{"formula": "orthorhombic MgCuVO4 (magnesium copper vanadium oxide)", "sg": "No. 63", "case": "chlorine substitutional on oxygen (Cl_{O}) (4-fold site), sublattice concentration 1/16", "xc": "TASK", "total spin moment per cell [Bohr magnetons]": 0.981, "maximum spin magnetic moment on a single atom [Bohr magnetons]": 1.056}
{"formula": "rhombohedral K2ScTlI6 (potassium scandium thallium iodide)", "sg": "No. 146", "case": "strontium substitutional on potassium (Sr_{K}) (site 1 of 2), sublattice concentration 1/8", "xc": "DFT-PBEsol", "total spin moment per cell [Bohr magnetons]": 1, "maximum spin magnetic moment on a single atom [Bohr magnetons]": 0.215}
{"formula": "tetragonal ZrVF6 (zirconium vanadium fluoride)", "sg": "No. 139", "case": "neutral zirconium on the vanadium site (Zr_{V}), calculated in a cell of 32 atoms", "xc": "DFT (r2SCAN)", "total spin moment per cell [Bohr magnetons]": 1, "maximum spin magnetic moment on a single atom [Bohr magnetons]": 2.642}
{"formula": "trigonal CdSb2O6", "sg": "No. 162", "case": "neutral vacancy on the antimony sublattice (V_{Sb}), calculated in a cell of 27 atoms", "xc": "DFT-PBEsol", "total spin moment per cell [Bohr magnetons]": 5.001, "maximum spin magnetic moment on a single atom [Bohr magnetons]": 0.594}
{"formula": "alpha-CaB2H8", "sg": "No. 70", "case": "neutral vacancy on the hydrogen sublattice (V_{H}) (site 1 of 2), calculated in a cell of 44 atoms", "xc": "DFT (r2SCAN)", "total spin moment per cell [Bohr magnetons]": 1}
{"formula": "ferroelectric LiNbO3", "sg": "R3c", "case": "Lu substituting for Nb, 1 in 8", "xc": "DFT-PBEsol", "remark": "doubtful: the cell isn't fully relaxed", "total spin moment per cell [Bohr magnetons]": 2, "maximum spin magnetic moment on a single atom [Bohr magnetons]": 0.439}
{"formula": "trigonal SnHgS2 (tin mercury sulfide)", "sg": "No. 156", "case": "bismuth substitutional on sulfur (Bi_{S}) (site 1 of 2), sublattice concentration 1/18", "xc": "DFT (r2SCAN)", "remark": "doubtful", "total spin moment per cell [Bohr magnetons]": 0.500, "maximum spin magnetic moment on a single atom [Bohr magnetons]": 0.146}
{"formula": "trigonal KCdBiCl6 (potassium cadmium bismuth chloride)", "sg": "No. 149", "case": "neutral fluorine interstitial defect (F_{i}), calculated in a cell of 27 atoms", "xc": "DFT (r2SCAN)", "total spin moment per cell [Bohr magnetons]": 1, "maximum spin magnetic moment on a single atom [Bohr magnetons]": 0.441}
{"formula": "orthorhombic ordered In0.125Ga0.875P0.25As0.75", "sg": "No. 35", "case": "neutral vacancy on the arsenic sublattice (V_{As}) (site 2 of 3), calculated in a cell of 32 atoms", "xc": "DFT-PBEsol", "remark": "doubtful", "total spin moment per cell [Bohr magnetons]": 0.392, "maximum spin magnetic moment on a single atom [Bohr magnetons]": 0.036}
{"formula": "Ga3Al3P4As2", "sg": "P3m1", "case": "neutral P vacancy (site 1 of 4), 48-atom cell", "xc": "DFT-PBEsol", "remark": "doubtful: the moment doesn't fit the electron count, so bands are partly filled on this k-mesh", "total spin moment per cell [Bohr magnetons]": 0.556, "maximum spin magnetic moment on a single atom [Bohr magnetons]": 0.040}
{"formula": "Ba3SiO5", "sg": "I4/mcm", "case": "Rh substituting for Si, 1 in 4", "xc": "DFT (LDA)", "total spin moment per cell [Bohr magnetons]": 1, "maximum spin magnetic moment on a single atom [Bohr magnetons]": 0.527}
{"formula": "tetragonal Zr2PtGa2 intermetallic", "sg": "No. 127", "case": "vanadium substitutional on zirconium, sublattice concentration 1/12", "xc": "DFT-PBEsol", "remark": "doubtful", "total spin moment per cell [Bohr magnetons]": 1.05}
{"formula": "monoclinic ordered TlCl0.6Br0.4", "sg": "No. 12", "case": "oxygen substitutional on chlorine (O_{Cl}) (6-fold site), with 11.1% oxygen", "xc": "DFT (LDA)", "remark": "doubtful: the moment doesn't fit the electron count, so bands are partly filled on this k-mesh", "total spin moment per cell [Bohr magnetons]": 0.608, "maximum spin magnetic moment on a single atom [Bohr magnetons]": 0.285}
{"formula": "cubic Sm3AlC (samarium aluminum carbide)", "sg": "No. 221", "case": "neutral vacancy on the aluminum sublattice (V_{Al}), calculated in a cell of 40 atoms", "xc": "DFT-PBEsol", "remark": "doubtful", "total spin moment per cell [Bohr magnetons]": 135.4}
{"formula": "orthorhombic Ca2MnO4 (calcium manganese oxide)", "sg": "No. 64", "case": "neutral vacancy on the oxygen sublattice (V_{O}) (6-fold site), calculated in a cell of 28 atoms", "xc": "PBEsol+U", "remark": "not the ground state", "total spin moment per cell [Bohr magnetons]": 14, "maximum spin magnetic moment on a single atom [Bohr magnetons]": 3.589}
{"formula": "ε-InSe", "case": "iron substitutional on selenium (Fe_{Se}) (site 1 of 2), with 25% iron", "xc": "rVV10", "remark": "doubtful: the moment doesn't fit the electron count, so bands are partly filled on this k-mesh", "total spin moment per cell [Bohr magnetons]": 1.044, "maximum spin magnetic moment on a single atom [Bohr magnetons]": 1.410}
{"formula": "tetragonal Ga2AlBN4", "sg": "No. 111", "case": "neutral vacancy on the gallium sublattice (V_{Ga}), calculated in a cell of 32 atoms", "xc": "DFT (LDA)", "total spin moment per cell [Bohr magnetons]": 3, "maximum spin magnetic moment on a single atom [Bohr magnetons]": 0.522}
{"formula": "triclinic Ag3MnP2O8", "sg": "No. 2", "case": "neutral vacancy on the oxygen sublattice (V_{O}) (site 1 of 4), calculated in a cell of 42 atoms", "xc": "DFT (r2SCAN)", "total spin moment per cell [Bohr magnetons]": 12, "maximum spin magnetic moment on a single atom [Bohr magnetons]": 3.757}
{"formula": "AuAlS2", "sg": "P42/m", "case": "neutral Al vacancy, 32-atom cell", "xc": "DFT-PBEsol", "total spin moment per cell [Bohr magnetons]": 3, "maximum spin magnetic moment on a single atom [Bohr magnetons]": 0.315}
{"formula": "cubic SrGd2O4 (strontium gadolinium oxide)", "sg": "No. 227", "case": "potassium substitutional on strontium (K_{Sr}), sublattice concentration 1/4", "xc": "DFT-PBEsol", "total spin moment per cell [Bohr magnetons]": 55, "maximum spin magnetic moment on a single atom [Bohr magnetons]": 6.812}
{"formula": "monoclinic Lu2Ge2O7", "sg": "No. 12", "case": "chlorine substitutional on oxygen (Cl_{O}) (site 3 of 3), sublattice concentration 1/21", "xc": "DFT (r2SCAN)", "total spin moment per cell [Bohr magnetons]": 1, "maximum spin magnetic moment on a single atom [Bohr magnetons]": 0.146}
{"formula": "cubic UO2 (uranium oxide)", "sg": "No. 225", "case": "neutral oxygen interstitial (O_{i}), calculated in a cell of 24 atoms", "xc": "DFT-PBEsol", "total spin moment per cell [Bohr magnetons]": 14, "maximum spin magnetic moment on a single atom [Bohr magnetons]": 1.850}
{"formula": "FeZnO3", "sg": "R-3", "case": "In substituting for Zn, 1 in 8", "xc": "hybrid DFT (HSE06)", "total spin moment per cell [Bohr magnetons]": 27, "maximum spin magnetic moment on a single atom [Bohr magnetons]": 4.195}
{"formula": "orthorhombic K2AuSb (potassium gold antimonide)", "sg": "No. 63", "case": "neutral vacancy on the antimony sublattice (V_{Sb}), calculated in a cell of 32 atoms", "xc": "DFT (r2SCAN)", "total spin moment per cell [Bohr magnetons]": 1, "maximum spin magnetic moment on a single atom [Bohr magnetons]": 0.041}